First-principles data

reaction Ru(CH2CHCHCH2)(PhEt)* → Ru(CH2CHCHCH)(PhEt)* + H* on Ru(10-11), PhEt: ethylbenzene; harmonic transition-state theory on RPBE//rev-vdW-DF2; log10 of the backward rate constant in s⁻¹ (300 °C, per site at unit coverages) 9.6
reaction ScCl3* + Si* → ScCl2* + SiCl* on Sc/Si-terminated ScSi(010) (axes c < a < b); harmonic transition-state theory on RPBE//rev-vdW-DF2 (remark: a bond is so stretched that an adsorbate may be little more than its pieces; close to its periodic image, so may depend on the cell's size); log10 of the backward rate constant in s⁻¹ (300 °C, per site at unit coverages) 4.6
the reaction CO2* → CO* + O* on Si-terminated Mo3Si(110) precovered with 3.0 CO per nm², 1.35 nm² cell; harmonic transition-state theory on RPBE//rev-vdW-DF2; log10 of the backward rate constant in s⁻¹ (300 °C, per site at unit coverages) 0.3
bond-breaking step CH3CH2OH* → CH3CH2O* + H* on chlorine-precovered molybdenum (110), 8.9 Cl nm⁻², 1.12 nm² surface supercell; harmonic transition-state theory on r2SCAN+rVV10//rev-vdW-DF2 (remark: the same calculation in rev-vdW-DF2 missed its lab check on clean surfaces' barriers; the layer rearranges into a higher form than its reference, and a lower one may exist); log10 of the backward rate constant in s⁻¹ (300 °C, per site at unit coverages) 1.0
dissociation of adsorbed SiH2Cl2 into adsorbed SiH2Cl and adsorbed Cl on the Si-terminated (011) surface of PtSi (b < a < c setting) precovered with 15.8 Si per nm², 1.58 nm² surface supercell; harmonic transition-state theory on RPBE//rev-vdW-DF2 (remark: the surface itself rearranges; the layer rearranges into a lower form than its reference; the search may have missed a lower arrangement of the layer); log10 of the backward rate constant in s⁻¹ (300 °C, per site at unit coverages) -3.1
Rh(cod)(Cp)* → Rh(cyclo[CCHCHCHCH])(cod)* + H* on Rh(100), cod: 1,5-cyclooctadiene; harmonic transition-state theory on rev-vdW-DF2 (remark: this method missed its lab check on barriers; an adsorbate's ring lies on the surface, and has nearly left its metal); log10 of the backward rate constant in s⁻¹ (300 °C, per site at unit coverages) -13.7
the reaction H2* → 2 H* on Ir(111) precovered with 5.8 I per nm², 1.03 nm² cell; harmonic transition-state theory on rev-vdW-DF2 (remark: this method missed its lab check on clean surfaces' barriers; no saddle, as the path falls straight to the products); log10 of the backward rate constant in s⁻¹ (300 °C, per site at unit coverages) 5.9; log10 of the reaction probability per collision from the gas (300 °C, if the layer doesn't block it) -1.0
the reaction Ru(CH3CH(CH2)CH3)Cl(CO)3* + H* → RuCl(CO)3* + CH3CH(CH3)CH3* on Al/Ru-terminated RuAl(110); harmonic transition-state theory on optB88-vdW//rev-vdW-DF2 (remark: the same calculation in rev-vdW-DF2 missed its lab check on barriers; a much lower path may exist); log10 of the backward rate constant in s⁻¹ (300 °C, per site at unit coverages) -2.2